Computed values

Crystal  Space group  Case  Functional  Remark  Harmonic mean of the directional hole effective masses [mₑ]
Sc2VAsO8  I-4  uniaxial strain ∥ [001]: +1%  HSE06  doubtful  2.495
Ga2BPAs2  Imm2  biaxially strained by +3% in the (001) plane  TASK  -  0.191
BaSiSb2O8  C2/m  -  mBJ  doubtful  3.089
CoAu3C6N6  P-31m  -  MS1  -  0.950
ZnBe4SeTe4  Imm2  -  r2SCAN  -  0.331
C32H30O8S2  P-1  P = 1 GPa  r2SCAN+D3(BJ)  doubtful  5.540
LaScAl2O6  P4/mmm  under +0.75% shear between [100] and [001]  LDA  -  0.743
K6OSe2  P-3m1  -  LAK  doubtful  1.857